{"compound": "ZrAl3 (101)/BaF2 (110) stack", "method": "r2SCAN+rVV10", "remark": "this method failed a lab check: work of separation", "work of interfacial separation [J/m²]": 0.71}
{"compound": "bilayer NbFeTe2", "method": "r2SCAN+rVV10", "remark": "this method failed a lab check: work of separation", "interlayer separation energy [J/m²]": 0.354}
{"compound": "PtSe2 (0001)/Co2Si (001) stack", "method": "r2SCAN+rVV10", "work of interfacial separation [J/m²]": 1.20, "minimum interfacial distance [angstrom]": 2.21, "contact potential [eV]": 0.15}
{"compound": "MgF2 (110)/4H SiC (10-10) stack", "method": "r2SCAN+rVV10", "work of interfacial separation [J/m²]": 0.71, "minimum interfacial distance [angstrom]": 1.72, "interface dipole (ID) [eV]": -0.76}
{"compound": "CaH2 (011)/AgCl (100) stack", "method": "r2SCAN+rVV10", "work of interfacial separation [J/m²]": 1.03, "minimum interfacial distance [angstrom]": 1.71, "interface dipole (ID) [eV]": -0.73}
{"compound": "RuAl (110)/AlInAs2 (100) [zincblende (110)] stack", "method": "r2SCAN+rVV10", "remark": "this method failed a lab check: work of separation", "work of interfacial separation [J/m²]": 2.39}
{"compound": "SrPd2 (111)/HfSe2 (0001) stack", "method": "r2SCAN+rVV10", "remark": "this method failed a lab check: work of separation", "work of interfacial separation [J/m²]": 1.24}
{"compound": "TiSi (001)/BaSe3 (100) stack", "method": "r2SCAN+rVV10", "remark": "this method failed a lab check: work of separation", "work of interfacial separation [J/m²]": 1.76}
{"compound": "SiC2N4 (111)/Sr3V2O8 (0001) stack", "method": "r2SCAN+rVV10", "work of interfacial separation [J/m²]": 1.30, "minimum interfacial distance [angstrom]": 1.79, "interface dipole (ID) [eV]": 3.20}
{"compound": "Tl2PtCl6 (111)/InSe (0001) [P-6m2] stack", "method": "r2SCAN+rVV10", "work of interfacial separation [J/m²]": 0.26, "minimum interfacial distance [angstrom]": 3.41, "interface dipole (ID) [eV]": 0.11}
{"compound": "Cmcm Sr3Sn2O7(100) on Pnma CaSnO3(010)", "method": "r2SCAN+rVV10", "work of interfacial separation [J/m²]": 2.84, "minimum interfacial distance [angstrom]": 2.08, "interface dipole (ID) [eV]": -2.18}
{"compound": "Pm-3m ThTe(100) on P41212 TeO2(100)", "method": "r2SCAN+rVV10", "remark": "this method failed a lab check: work of separation", "work of interfacial separation [J/m²]": 0.23}
{"compound": "BaCu4S3 (011)/CaIn2P2 (10-10) stack", "method": "r2SCAN+rVV10", "work of interfacial separation [J/m²]": 0.65, "minimum interfacial distance [angstrom]": 2.27, "interface dipole (ID) [eV]": 1.12}
{"compound": "PdAs2 (111)/WS2 (0001) stack", "method": "r2SCAN+rVV10", "remark": "this method failed a lab check: work of separation", "work of interfacial separation [J/m²]": 0.59}
{"compound": "I4/mmm WSi2(001) on Pa-3 PtP2(110)", "method": "r2SCAN+rVV10", "remark": "this method failed a lab check: work of separation", "work of interfacial separation [J/m²]": 2.83}
{"compound": "ZnSiN2 (010)/GeAsSe (001) stack", "method": "r2SCAN+rVV10", "work of interfacial separation [J/m²]": 0.65, "minimum interfacial distance [angstrom]": 2.56, "interface dipole (ID) [eV]": 1.01}
{"compound": "Si2N2O (110) covered by Li (110)", "method": "r2SCAN+rVV10", "remark": "this method failed its lab check", "work of separation (WoS) [J/m²]": 2.22, "adhesion work (no more than twice the surface energy of the metal) [J/m²]": 1.10, "contact angle [°]": 0}
{"compound": "baddeleyite-type HfO2 (001) covered by In (101)", "method": "r2SCAN+rVV10", "remark": "this method failed a lab check: a work of adhesion's change between two substrates", "work of separation (WoS) [J/m²]": 0.67, "adhesion work (no more than twice the surface energy of the metal) [J/m²]": 0.67, "contact angle [°]": 72}
{"compound": "In2S3 (001)/Cs2S (100) stack", "method": "r2SCAN+rVV10", "work of interfacial separation [J/m²]": 0.50, "minimum interfacial distance [angstrom]": 2.43, "interface dipole (ID) [eV]": 2.02}
{"compound": "TiB (210) covered by Zr (0001)", "method": "r2SCAN+rVV10", "work of separation (WoS) [J/m²]": 3.89, "adhesion work (no more than twice the surface energy of the metal) [J/m²]": 3.89, "contact angle [°]": 6, "film–substrate separation [angstrom]": 1.95}
{"compound": "Im-3m Ta(110) on F-43m NiMnSb(110)", "method": "r2SCAN+rVV10", "work of interfacial separation [J/m²]": 3.53, "minimum interfacial distance [angstrom]": 2.56, "contact potential [eV]": 0.31}
{"compound": "ZnSnP2 (110)/InGaP2 (112) [zincblende (110)] stack, fit 3", "method": "r2SCAN+rVV10", "work of separation (WoS) [J/m²]": 1.85, "minimum distance across the interface [angstrom]": 2.35, "interfacial dipole step Δ_dip [eV]": 0.08}
{"compound": "ZnWO4 (010) covered by Rh (001)", "method": "r2SCAN+rVV10", "remark": "this method failed a lab check: a work of adhesion's change between two substrates", "work of separation (WoS) [J/m²]": 1.25, "adhesion work (no more than twice the surface energy of the metal) [J/m²]": 1.25, "contact angle [°]": 126}
{"compound": "TaIrTe4 (001)/MoC (10-11) stack", "method": "r2SCAN+rVV10", "work of interfacial separation [J/m²]": 1.19, "minimum interfacial distance [angstrom]": 2.72, "contact potential [eV]": 0.61}
{"compound": "Ti3Ge (110)/Lu2WO6 (101) stack", "method": "r2SCAN+rVV10", "remark": "this method failed a lab check: work of separation", "work of interfacial separation [J/m²]": 2.70}
{"compound": "NdS (100)/trigonal La2O3 (0001) stack", "method": "r2SCAN+rVV10", "remark": "this method failed a lab check: work of separation", "work of interfacial separation [J/m²]": 0.84}
{"compound": "TiSi2 (001) [Fddd]/rhombohedral InSe (0001) stack", "method": "r2SCAN+rVV10", "remark": "this method failed a lab check: work of separation", "work of interfacial separation [J/m²]": 0.51}
{"compound": "MgTi2O5 (110)/ZnGeN2 (010) stack", "method": "r2SCAN+rVV10", "work of interfacial separation [J/m²]": 1.79, "minimum interfacial distance [angstrom]": 1.84, "interface dipole (ID) [eV]": -0.79}
{"compound": "CaWO4 (112) covered by Pt (111)", "method": "r2SCAN+rVV10", "remark": "this method failed a lab check: a work of adhesion's change between two substrates", "work of separation (WoS) [J/m²]": 0.68, "adhesion work (no more than twice the surface energy of the metal) [J/m²]": 0.68, "contact angle [°]": 133}
{"compound": "FePt (101)/Te2SO7 (110) stack", "method": "r2SCAN+rVV10", "remark": "this method failed a lab check: work of separation", "work of interfacial separation [J/m²]": 1.10}
{"compound": "LaSF (001)/AlAs (100) stack", "method": "r2SCAN+rVV10", "work of interfacial separation [J/m²]": 1.15, "minimum interfacial distance [angstrom]": 2.51, "interface dipole (ID) [eV]": -0.96}
{"compound": "Na (110)/YAlO3 (100) stack", "method": "r2SCAN+rVV10", "remark": "this method failed a lab check: work of separation", "work of interfacial separation [J/m²]": 0.70}